DFT results

MgPd6Ga8 (R-3); r2SCAN+SOC; DOS within ~0.4 eV of EF: 0.260 states/eV per atom
CaAg2Sn (Pmmn), Hf incorporated on the Ca sublattice (Hf_{Ca}), 1-in-8 replacement; SevenNet-0 (machine-learned potential); substitutional energy: 1.1 eV